Simulation summary

| formula | space group | system | functional | remark | result |
|---|---|---|---|---|---|
| F adsorbed on the clean m-HfO$_{2}$(001) surface | - | coverage 0.95 per nm² | r2SCAN+rVV10 | the surface is metastable, as it has a lower form; a bond of the surface opens | E$_{def}$(surface) 2.23 eV; adsorbate-surface interaction energy relative to the deformed fragments -6.10 eV; nonlocal dispersion contribution to the adsorption energy -0.11 eV; ΔE$_{ZPE}$ on adsorption 0.06 eV; maximum harmonic frequency of the adsorbate 489 cm-1 |
| the reaction WCl* → W* + Cl* on Si-terminated tetragonal WSi2(112) | - | - | RPBE//rev-vdW-DF2 | this method puts whole depositions too far uphill | ΔE$_{r}$ (each adsorbed species calculated separately) 0.99 eV |
| bare Co(0001) surface | - | surface Co atom (bonded to 9 Co, and to Si and Cl of the adsorbate; 0.2 Å above the adsorbate-free surface's top heavy atom) beside reacted SiCl4 (split into Cl2Si (on Co) and 2 × Cl (on Co)), coverage 1.19 per nm² | r2SCAN ΔSCF on r2SCAN+rVV10 geometries | its lab check passed, but had no case like this; its calibration, in a metal, may not carry over; other products may be lower; about the mean of a spin-split line | Co 2p3/2 BE (vs. E$_{F}$, one-point calibration to experiment) 778.24 eV |
| gas-phase dissociation Ge(OH)(Me-amd) → Ge(Me-amd) + OH | - | Me-amd: N,N'-dimethylacetamidinato | B2GP-PLYP-D3(BJ)//ωB97X-D3(BJ) | not checked against measurements | ΔE$_{diss}$(0 K) 4.13 eV |
| the reaction TiI4* → TiI3* + I* on Si-terminated C49-TiSi2(021) (axes a < c < b) | - | - | rev-vdW-DF2 | this method missed its lab check; the surface itself rearranges; the saddle has no imaginary mode on a rigid slab; it probably has a faster way to split | transition-state energy relative to the adsorbed reactant 0.03 eV |
| amorphous InGaZnO$_{4}$ with a low mass density of 4.75 g cm⁻³ | - | H atom (of a hydroxyl; nearest O at 0.993 and 1.71 Å; its O has Ga at 1.87 Å (which has 4 O), In at 2.19 Å (6 O), In at 2.60 Å (5 O)) at interstitial H (charge +1; as a hydroxyl; nearest metals Ga at 2.3 Å, Ga at 2.6 Å, In at 2.7 Å, Ga at 2.9 Å and Ga at 3.1 Å) | r2SCAN | such values missed their lab check, which had only other elements; a learned potential made the glass; includes a lasting rearrangement of the glass | ²H C_Q 0.212 MHz; electric field gradient asymmetry parameter 0.09 |
| H-covered 4H-SiC(0001) with bilayer steps, apart from the reacting sites | - | reaction F* + H* → HF(g) (recombinative desorption) at two neighbouring atoms of a step's edge (C-F and C-H), 2.62 nm² cell | transition-state theory on rev-vdW-DF2//r2SCAN+rVV10 | r2SCAN+rVV10 missed its lab check on barriers; a higher saddle may lie on the way; a spin crossing wasn't calculated; other bonds change too; the surface rearranged as it relaxed | log10 of k in 1/s for the activated step at a temperature of 1100 °C 3.8; log10 of k in 1/s for the activated step at a temperature of 1350 °C 5.5; log10 of k in 1/s for the activated step at a temperature of 1600 °C 6.7 |
| acid-mediated (H$_{3}$O⁺) hydrolytic rupture of the Ge–O bond in the oxidized-SiGe model compound Ge(OH)$_{3}$-OSi(OH)$_{3}$ in water | - | 3 further explicit waters, etchant at 1 mol/L, associative path | ωB97M-V/C-PCM//B3LYP-D4 | this method missed its lab check; probably too high, as the hydronium must stay beside the bond | ΔG(separated reactants → reactant complex) at 25 °C 34.2 kJ/mol; free energy of intermediate 1 (adduct) at 25 °C with respect to the separated reactants 49.5 kJ/mol; second-intermediate free energy referenced to the free reactants (adduct, 25 °C) 68.7 kJ/mol; Gibbs energy ΔG of the post-reactive complex relative to the reactants at infinite separation (25 °C) 48.3 kJ/mol |
| ordered Ge$_{0.25}$Si$_{0.75}$ | P$\bar{4}$m2, tetragonal | Ta-for-Si substitution ($\mathrm{Ta_{Si}}$), an ordered alloy, on the 2g site with 2 Si + 2 Ge neighbours at a mean 2.38 Å | HSE06 | this method missed its lab check | highest stable charge state 1 e; lowest stable charge state q -1 e |
| reaction [MoO$_{2}$(C$_{6}$H$_{5}$O$_{2}$)(OH)(H$_{2}$O)](aq) ⇌ [MoO$_{2}$(C$_{6}$H$_{4}$O$_{2}$)(OH)(H$_{2}$O)]⁻(aq) + H⁺(aq) | - | ligand, in any protonation state: catecholate | ωB97M-V/C-PCM//B3LYP-D4 with no outer waters and a literature proton hydration energy | the same calculation in ωB97M-V/SMD missed its lab check | ionisation constant pKa at 25 °C -2.7 |
| hydrogenated amorphous silicon carbonitride (SiCN:H) with 39% H (modelled as Si36N22C28H54) | - | one NH3 molecule, at one cell's bottleneck, in a ring of 12 Si, 5 C and 7 N atoms, centred 1.38 Å from the nearest atom of the undisturbed glass, closest contact H to H 1.83 Å, at the transition state | r2SCAN+rVV10 | the glass is a bond-switching model; a lower path may be missing | total Bader charge of the molecule 0.00 e; maximum bond length in the molecule 1.018 Å; maximum host-atom displacement 1.14 Å; E$_{strain}$ (glass) 0.75 eV |
| protonolysis reaction TaBr$_{5}$(g) + N$_{2}$H$_{4}$(g) → Ta(NH$_{2}$NH)Br$_{4}$(g) + HBr(g) | - | - | PW6B95-D3(BJ)//ωB97X-D3(BJ) | the same calculation in ωB97M-V missed its lab check on transition metals' reaction enthalpies | reaction enthalpy ΔH$_{r}$ (298 K) -29.3 kJ/mol |